DFT results

Q: What does BLYP give for Mg4Bi3 (space group I-43d) (remark: doubtful: it includes the strain energy of another functional's geometry)?
A: The formation energy is -0.15 eV/atom.

Task: estimate the LDA result for Pb2GeBr6 (space group P-31m) (remark: doubtful: it includes the strain energy of another functional's geometry).
Answer: formation energy -1.03 eV/atom

Task: estimate the r²SCAN result for CdCs2SbH (space group P21/m).
Answer: formation energy -0.44 eV/atom

Task: estimate the BEEF-vdW result for NaCa3Ta4N8 (sodium calcium tantalum nitride) (space group R-3m) (remark: doubtful: it includes the strain energy of another functional's geometry).
Answer: formation energy -1.12 eV/atom

Q: What does GGA-PBEsol give for ordered Hg0.25Zn0.75S0.75Te0.25 (space group P3m1)?
A: The formation energy is -0.50 eV/atom.

Task: estimate the r²SCAN result for intermetallic TiNbNi2Zn2 (space group P-3m1).
Answer: formation energy -0.29 eV/atom

Q: What does optB86b-vdW give for SnTe2 (tin ditelluride) (space group P-3m1)?
A: The formation energy is -0.15 eV/atom.

Q: What does GGA-PBEsol give for intermetallic Y4Zn3Al (space group R-3m)?
A: The formation energy is -0.38 eV/atom.